First-principles data

Mg in place of Al paired with O in place of N at the 180° domain wall on (10-10) in wurtzite AlN, the zigzag inversion boundary IDB*, charge 0, defect at (0.333, 0.667, 0) and (-0.333, 0.333, 0) of the non-polar parent's cell, one defect per 185 Å² of wall, wall moving held flat
functional: HSE06 on r2SCAN+rVV10 geometries
remark: not checked against measurements
highest overall climb for the wall to pass the defect (easier direction): 6.168 eV
highest overall climb for the wall to pass the defect (harder direction): 6.168 eV
barrier for the same area of wall without the defect: 5.947 eV

vacancy of O at the head-to-tail 90° domain wall on (011) in polar orthorhombic (Pca21) Hf0.5Zr0.5O2, a twin that exchanges b and c, by the operation (a,c,b), cations ordered in planes that alternate along a, charge 0, defect at (0.25, 0.75, 0.75) of the non-polar parent's cell, 3-fold O site, one defect per 75 Å² of wall, wall moving with oxygen staying in its cation tetrahedron
functional: PBEsol on r2SCAN+rVV10 geometries
remark: not checked against measurements; the wall slides freely from some places
highest overall climb for the wall to pass the defect (easier direction): 0.320 eV
highest overall climb for the wall to pass the defect (harder direction): 0.321 eV

substitutional aluminum at the Hf site in the 180° polarization domain wall lying on (010) in Pca2_1 HfO2, tetragonal pattern kept, polar layers in register, -1% biaxial strain across the polar axis, charge -1, defect at (0, 0, 0) of the non-polar parent cell, one defect per 53 Å² of wall, wall moving with O staying in its cation tetrahedron
functional: r2SCAN+rVV10
remark: not checked against measurements; the wall slides freely from some places; uncorrected for its images' field, which can attract the wall
highest overall climb for the wall to pass the defect (easier direction): 0.452 eV
highest overall climb for the wall to pass the defect (harder direction): 0.452 eV

vacant O site at the 180° domain wall lying in the (010) plane of the polar o-phase (Pca2₁) of HfO2, with the tetragonal pattern kept and the polar layers in register, at +1% biaxial strain across the polar axis, charge +2, defect at (0.25, 0.75, 0.25) of the non-polar parent's cell, 3-fold O site, one defect per 53 Å² of wall, wall moving with oxygen staying in its cation tetrahedron
functional: HSE06 on r2SCAN+rVV10 geometries
remark: not checked against measurements; the wall slides freely from some places; uncorrected for its images' field, which can attract the wall
highest overall climb for the wall to pass the defect (easier direction): 0.814 eV
highest overall climb for the wall to pass the defect (harder direction): 0.836 eV

proton bound to O at the head-to-tail 90° domain wall on (011) in polar orthorhombic (Pca21) Hf0.5Zr0.5O2, a twin that exchanges b and c, by the operation (a,c,b), cations ordered in planes that alternate along a, charge +1, defect at (0.25, 0.75, 0.75) of the non-polar parent's cell, 3-fold O site, one defect per 75 Å² of wall, wall moving with oxygen staying in its cation tetrahedron
functional: LDA on r2SCAN+rVV10 geometries
remark: not checked against measurements; the periodic cell distorts the wall's potential step; the wall slides freely from some places; uncorrected for its images' field, which can attract the wall
highest overall climb for the wall to pass the defect (easier direction): 0.400 eV
highest overall climb for the wall to pass the defect (harder direction): 0.641 eV